PBEsol + Kubo-Greenwood gives a random distribution of Mn on the Ru sublattice of hexagonal Ru (space group P63/mmc) (12.0 for every 100 sites of the host lattice, starting from ferromagnetic order, stationary atoms, mean over transport directions) (remark: functionals differ widely on it; some moments ended antiparallel, which may not be the lowest order) a residual resistivity of one spin channel alone (spin parallel to the starting moments) of 6.2 μΩ cm and a residual resistivity of one spin channel alone (spin antiparallel to the starting moments) of 7.3 μΩ cm. LDA + Kubo-Greenwood on PBEsol geometries predicts that anti-site disordering in tetragonal VAl3 (space group I4/mmm) (D0_22, long-range order 0.75, with 1 meaning perfectly ordered and 0 a random alloy, collinear ferromagnetic start, atoms at rest, averaged over directions) (remark: not checked against measurements; unreliable and perhaps mostly an artifact, as the method gives even the perfect crystal a sizable resistivity; the host has few or slow carriers, so it may be off severalfold) has a residual resistivity of one spin channel alone (spin parallel to the starting moments) of 500 μΩ cm and a residual resistivity of one spin channel alone (spin antiparallel to the starting moments) of 500 μΩ cm.